Calculated properties

GGA-PBEsol run on Zr3WRu2Si3 (Amm2) finished: volume per atom = 15.8 Å³/atom
GGA-PBEsol run on clinocervantite (SbO2), (001)-oriented surface, thickness t = 6.5 Å finished: surface formation energy = 1.23 J m⁻²
LDA run on TiSeS (P-3m1), Cl substituting for S, 1 in 8 (remark: doubtful) finished: DOS near EF (about ±0.4 eV) = 0.363 states/eV per atom
GGA-PBE run on monoclinic Sn2Si2Ge3C (Cm, #8) finished: D_calc = 4.917 g cm⁻³, average nearest-neighbor distance = 2.293 Å, lattice parameter along the a axis = 14.82 Å, b-axis lattice constant = 3.878 Å, unit cell dimension c = 6.953 Å, conventional unit-cell parameter β = 117.8 degrees
r²SCAN run on monoclinic AlIn4N2Sb3 (Cm, #8), Se substituting for Sb (SeSb) (next to 4 In), on 1 of 9 sublattice sites (remark: doubtful: it includes the strain energy of another functional's geometry) finished: energy of substitution = -1.53 eV
GGA-PBEsol run on triclinic SnZrGeSiO8 (P-1, #2) finished: Zr–neighbour distance averaged over the 6 closest atoms = 2.082 Å
GGA-PBE run on monoclinic NbTaP2 (Cm, #8) finished: lowest optical phonon frequency at Γ (imaginary shown as negative) = 131.2 1/cm
r²SCAN run on alpha-GeTe finished: theoretical minimum direct band gap = 0.786 eV
PET-MAD-S 1.6 (machine-learned potential) run on monoclinic PdTiSi2 (P21/m, #11) finished: lowest optical phonon frequency at Γ (imaginary shown as negative) = 74.93 1/cm
GGA-PBE run on NbC, (001) thin film, roughly 11 Å in thickness, outermost Nb sites occupied by Hf finished: average nearest-neighbor distance = 2.210 Å, thickness between the outermost atoms = 9.057 Å, substituent–host nearest-neighbor distance in the film = 2.202 Å
LDA run on monoclinic MoWSi4(100) surface (C2/m, #12), thickness t = 11.7 Å finished: DOS near EF (about ±0.2 eV) = 0.427 states/eV per atom
r²SCAN run on ThCr2Si2-type Rh2BaAs2, Pt substituting for Rh (PtRh), 25% Pt-doped finished: DOS near EF (about ±0.4 eV) = 0.727 states/eV per atom
r²SCAN run on monoclinic V2Mn2O7 (C2/m, #12), N substituting for O (N_O) (4-fold site), on 1 of 21 sublattice sites finished: total spin moment per cell = 29 μ_B, maximum spin magnetic moment on a single atom = 3.775 μ_B
GGA-PBEsol run on bromellite (BeO), (11-20)-oriented surface, thickness t = 10.8 Å finished: ionization potential (IP) = 7.38 eV
PW91 run on orthorhombic PtSi (Pnma), (010) surface, 9.1 Å film finished: DOS near EF (about ±0.2 eV) = 0.374 states/eV per atom
GGA-PBEsol run on cubic HfSiO4 (F-43m, #216) finished: heat of formation = -3.10 eV/atom [measured: HfSiO4 (hafnon (zircon structure), I41/amd): formation enthalpy = -2050.6 kJ/mol (298 K, drop solution calorimetry)]